Simulation summary

We ran PBEsol on RbKNaLiTe2 (Pmm2) and found that its mixing energy relative to K2NaLiTe2 and Rb2NaLiTe2 in the P-4m2 structure is 2.772 meV atom⁻¹.